First-principles data

polar orthorhombic Hf₀.₅Zr₀.₅O₂ (space group Pca2_1) with 6.25% of the cations replaced by Gd and 6.25% by Ta, stress-free, one quasi-random Hf14Zr14Gd2Ta2O64 cell by r2SCAN+rVV10 → mean Born effective charge of Gd 4.06 e, mean Born effective charge of Hf 5.26 e, mean Born effective charge of Zr 5.35 e, mean Born effective charge of Ta 6.24 e, mean Born effective charge of O -2.64 e
bare (111)-oriented aluminum surface, Cl atom (bonded to Al of the surface) of the adsorbed product of the step MoOCl4 → MoOCl3* + Cl*, coverage 0.91 per nm² by RPBE ΔSCF on r2SCAN+rVV10 geometries (remark: its lab check passed, but had no case like this; the product may have lower forms) → core-level Cl 2p3/2 binding energy (from the Fermi level, calibrated to one measured line) 197.98 eV
gas-phase reaction WO2F2 + H2 → WO2HF + HF by PBE0-D3(BJ) (remark: not checked against measurements) → reaction enthalpy at 298 K 110.4 kJ/mol, reaction entropy at 298 K and 1 bar 31 J/(mol K)
amorphous In-Ga oxide (In:Ga = 2:1), O atom (neighbours Ga at 1.90 Å (which has 4 O), In at 2.04 Å (4 O), In at 2.21 Å (6 O), In at 2.48 Å (6 O); 3.36 Å from the defect) at an O vacancy (charge +1; the missing O was bonded to 3 In and 1 Ga; nearest metals In at 1.9 Å, In at 2.1 Å, Ga at 2.2 Å, In at 2.7 Å and Ga at 3.3 Å) by HSE06 on r2SCAN geometries (remark: not checked against measurements; a learned potential made the glass; this form is never the stable one in HSE06) → isotropic ¹⁷O hyperfine coupling -45.4 MHz, principal ¹⁷O hyperfine value (smallest in size) -35.3 MHz, principal ¹⁷O hyperfine value (middle in size) -35.5 MHz, principal ¹⁷O hyperfine value (largest in size) -65.3 MHz
amorphous In-Ga-Zn oxide (In:Ga:Zn = 3:2:1), In atom (bonded to 6 O; 2.84 Å from the defect) at interstitial H (charge -1; as a hydroxyl; nearest metals Ga at 2.3 Å, Zn at 2.5 Å, Ga at 2.6 Å, In at 2.8 Å and In at 2.8 Å) by r²SCAN (remark: not checked against measurements; a learned potential made the glass; metals trap two of the electrons, and in HSE06 such forms are almost never as stable as charge +1; includes a lasting rearrangement of the glass; without the cell's charged background, about 0.2 eV higher per unit of positive charge; with the core hole its sign may differ) → initial-state In 1s binding-energy shift (relative to its element's mean in the defect-free film) -0.05 eV, initial-state In 1s binding-energy shift (relative to the same atom without the defect) 0.08 eV
gas-phase reaction Ir(EtCp)(chd) → Ir(cyclo[C(CH2)CHCHCHCH])(chd) + CH3, chd: 1,3-cyclohexadiene by a collision-limit estimate on ωB97M(2)//PBE0-D3(BJ) with Lindemann falloff (remark: not checked against measurements) → log10 of an upper bound on the rate constant in s⁻¹ (300 °C, in 100 Pa of N2) -12.3
bare (110)-oriented tungsten surface, Cl atom (in Cl3Mo; bonded to Mo, and to 2 W of the surface) of the adsorbed product of the step MoCl4* → MoCl3* + Cl* (earlier: MoCl5 dissociates at its bond to Cl), coverage 0.88 per nm² by PBEsol ΔSCF on r2SCAN+rVV10 geometries (remark: not checked against measurements; the product may have lower forms) → core-level Cl 2p3/2 binding-energy shift (relative to Cl bonded to H in gaseous HCl, after adding the adsorbate-free surface's work function) -3.55 eV
a 5-atom Rh cluster on Ir(111), lowest form found, unreacted with the surface by RPBE (remark: the same calculation in r2SCAN+rVV10 missed its lab check; its magnetic state differs between methods) → binding energy per atom against isolated adatoms (positive if bound) 0.44 eV, energy per atom relative to the bulk metal 0.57 eV, binding energy per atom against free atoms (positive if bound) 4.42 eV, energy to split into adsorbed clusters of 3 and 2 atoms 0.88 eV
O_i in a-In-Ga-Zn-O (In:Ga:Zn = 1:3:6), at a site where it rests at charge 0 as a peroxide ion, with O bonded to Zn at 1.97 Å, In at 2.19 Å, and O bonded to Ga at 1.86 Å, Zn at 2.13 Å, Zn at 2.23 Å, Fermi level at the conduction band minimum, against ½O2 by HISS (remark: a learned potential made the glass; not checked against measurements, and a related check on crystals missed; a single hole may be bound too weakly; one site in one model; a lower form of another sort isn't counted) → formation energy (charge -1) -0.77 eV
the gas-phase dissociation AlBr2I⁻ → AlBrI + Br⁻ by ωB97M-V//ωB97X-D3(BJ) (remark: not checked against measurements) → dissociation energy at 0 K 2.43 eV
reaction of TiCl₄ with Si₂Cl₆ to form Ti(SiCl₃)Cl₃ and SiCl₄ in the gas phase by ωB97X-D3(BJ) → Ti-Si distance (new bond in the first product) 2.50 Å, Ti-Si Mayer bond order (new bond in the first product) 0.92, Hirshfeld charge on the Ti in the first product 0.35 e, Si-Cl distance (new bond in the second product) 2.02 Å, Si-Cl Mayer bond order (new bond in the second product) 1.25, Hirshfeld charge on the Si in the second product 0.34 e
gas-phase dissociative ionization e⁻ + Ru(allyl)Br(CO) → Ru(allyl)Br⁺ + CO + 2 e⁻ by ωB97M-V//ωB97X-D3(BJ) (remark: not checked against measurements; a ground state's spin is unsure) → thermochemical threshold energy at 0 K 9.68 eV
MgAu2Ga [P63/mmc] by GGA-PBEsol (remark: not checked against measurements) → ballistic conductance per area (across the (0001) plane) 0.365 ×10¹⁵ S/m², ballistic conductance per area (across the (10-10) plane) 0.625 ×10¹⁵ S/m², ballistic conductance per area (across the (11-20) plane) 0.598 ×10¹⁵ S/m², ballistic conductance per area (across the (10-11) plane) 0.598 ×10¹⁵ S/m², ballistic conductance per area (mean over all planes) 0.545 ×10¹⁵ S/m²
the Al vacancy on Al-terminated D513 Ni2Al3(10-10), ideal cut, lowest-energy termination by RPBE + transition-state theory with r2SCAN vibrations (remark: the same calculation in r2SCAN missed its lab check on pure metals' adatoms) → log10 of the defect's own diffusion coefficient in cm²/s at 300 °C (across [010]) -16.3, log10 of the surface mass-transport diffusivity δD in cm³/s at 100 °C (across [010], stoichiometric crystal) -40.9, log10 of the surface mass-transport diffusivity δD in cm³/s at 300 °C (across [010], stoichiometric crystal) -29.4, log10 of the surface mass-transport diffusivity δD in cm³/s at 400 °C (across [010], stoichiometric crystal) -26.2
non-crystalline In–Ga–Zn oxide with [In]:[Ga]:[Zn] = 2:2:1, In atom (bonded to 6 O at 2.10 to 2.33 Å), defect-free, quenched sample 3 by HSE06 on r2SCAN geometries (remark: such values missed their lab check, which had only other elements; a learned potential made the glass) → quadrupole coupling C_Q of ¹¹⁵In -158 MHz
α-cristobalite SiO₂(101) surface with 4.9 single silanol groups per nm², C atom (in C9H23HfN2O; bonded to 2 H, N and C; one of 2 alike) of the adsorbed product of the step O-Hf(NEtMe)3* + iPrOH → O-Hf(NEtMe)2(OiPr)* + HNEtMe (earlier: Hf(NEtMe)4 binds at O-H and loses NEtMe as HNEtMe), coverage 0.61 per nm² by r2SCAN on r2SCAN+rVV10 geometries (remark: the product may have lower forms) → Bader charge of C (ground state) 0.39 e, Bader charge of C (with the core hole, counting its charge) -0.72 e, adsorbate's gain of Bader electrons with the core hole (which overstates the charge transfer) 0.07, range of the initial-state C 1s shifts over the like atoms (highest less lowest) 0.10 eV
freestanding HfO₂ membrane with (010) faces and 6 cation layers, derived from the polar oIII polymorph (Pca2_1), polar axis c, in-plane lattice relaxed, with areas as cut, bare by r2SCAN+rVV10 (remark: not checked against measurements) → surface energy (mean of both faces) 2.31 J/m², energy relative to the bulk monoclinic (P21/c) phase 678.4 meV per cation, energy of the crystal that it was cut from relative to the bulk monoclinic (P21/c) phase 44.8 meV per cation, magnitude of the difference between its faces' vacuum levels 0.00 eV
clean (-111) surface of monoclinic ZrO₂, ordered monolayer of the thiol C11H24S (R-SH → RS* + H*, R = undecyl, H* on a surface anion) by BEEF-vdW on rev-vdW-DF2 geometries (remark: this kind of calculation missed its lab check; at one density or more, protons moved, so the layer isn't quite the equation's product) → packing density with the lowest energy per molecule (out of 2.25 and 4.51) 2.25 molecules/nm²
missing O atom near the interface of amorphous HfO₂ with amorphous InGaZn₄O₇, 1.0 Å into the amorphous HfO2 from interface 1 by r²SCAN (remark: one site in one model; one charge is only metastable; the defect moves or rebonds away from this site; a lower structure may be missing; the same calculation in HSE06 missed its lab check) → transition level above valence band of amorphous InGaZn4O7 (+2/0) 2.99 eV
gas-phase DEA channel Co(PF₃)₃ + e⁻ → Co(PF₃)₂ + PF₃⁻ by r2SCAN-D4//ωB97X-D3(BJ) (remark: not checked against measurements; the double hybrid and the other functionals disagree) → thermochemical threshold energy at 0 K 1.97 eV
non-crystalline In–Ga–Zn oxide with [In]:[Ga]:[Zn] = 3:1:1, O atom (bonded to 4 In; 3.75 Å from the defect) at interstitial H (charge +1; as a hydroxyl; nearest metals In at 2.5 Å, Ga at 2.6 Å, In at 2.7 Å, In at 2.7 Å and In at 2.8 Å) by r²SCAN (remark: not checked against measurements; a learned potential made the glass; without the cell's charged background, about 0.2 eV higher per unit of positive charge; with the core hole its sign may differ) → initial-state O 1s binding-energy shift (relative to its element's mean in the defect-free film) 0.13 eV, initial-state O 1s binding-energy shift (relative to the same atom without the defect) 0.10 eV
Li-Ti co-doped wurtzite GaN with 12.5% Li and 25% Ti on the cation sites, stress-free, one quasi-random Ga30Ti12Li6N48 cell by r2SCAN+rVV10 (remark: not checked against measurements; functionals disagree widely) → electromechanical coupling kt² 5.3 %
a-InGaZnO₄ functionalized with OH at 6.9 groups/nm², surface O atom (bonded to H, Ga and Zn, and to Mo of the adsorbate; 0.3 Å below the adsorbate-free surface's top heavy atom) beside intact adsorbed MoO2Cl2, coverage 0.86 per nm² by r2SCAN on r2SCAN+rVV10 geometries (remark: one small patch, and a learned potential made the glass; the surface is metastable, as it has a lower form; partly dissociated, with a bond stretched by over 18%; at best metastable, as a reacted form is lower; a bond of the surface opens) → Bader charge of O (ground state) -1.29 e, Bader charge of O (with the core hole, counting its charge) -0.92 e
single Zn atom on free-standing graphene with a divacancy, 4 rim atoms replaced by N and O in turn, at the transition state for passing through by r2SCAN+rVV10 → distance from the sheet's mid-plane 0.97 Å, Bader charge of Zn 0.81 e, shortest Zn-N distance 2.06 Å, shortest Zn-O distance 2.19 Å, deformation energy of the sheet 0.28 eV